compound, space group, theory, net moment [μB/atom]
C1 N1 Na1 O1, R-3c, r2SCAN meta-GGA, 0.00
GeO2, P41212, r²SCAN+rVV10, 0.00
RbYTe2, P63/mmc, r²SCAN+rVV10, 0.00
LaSiI, R-3m, r²SCAN+rVV10, 0.00
Li₂ThN₂ (lithium thorium nitride), P-3, r²SCAN+rVV10, 0.00
ZnSeO3, Pnma, HSE06 hybrid DFT, 0.00
nevskite (BiSe), -, r²SCAN+rVV10, 0.00
Li₂IrTlH₆ (lithium iridium thallium hydride), R-3, r²SCAN+rVV10, 0.00
CsAuS (cesium gold sulfide), Cmcm, r²SCAN+rVV10, 0.00
BaRu₂Sn₂ intermetallic, Fddd, r2SCAN meta-GGA, 0.00
Li₃Ag₂H₂ (lithium silver hydride), R-3m, vdW-DF3-opt2, 0.00
RbNaSiO3, Aea2, r2SCAN meta-GGA, 0.00
La₂Cu intermetallic, I4/mmm, r2SCAN meta-GGA, 0.00
B1 C1 Li2, P-6m2, r2SCAN meta-GGA, 0.00
F5 Ge1 K1, P2₁2₁2₁, r2SCAN meta-GGA, 0.00
PbSnS₂ (lead tin sulfide), Pmc2₁, vdW-DF-cx, 0.00
F2 Mo1 O2, R3, r2SCAN meta-GGA, 0.00
SrRhH3, Pm-3m, GGA-PBEsol, 0.00
HgVO3, C2/m, r²SCAN+rVV10, 0.00
Re2CuAl2, I4/mmm, r²SCAN+rVV10, 0.00
Cu3TaTe4, P-43m, r2SCAN meta-GGA, 0.00
NaAgIn4Pb, P4/nmm, r²SCAN+rVV10, 0.00
NbOF3, Imm2, r²SCAN+rVV10, 0.00
O8 S2 Sc1 Tl1, P-3m1, r²SCAN+rVV10, 0.00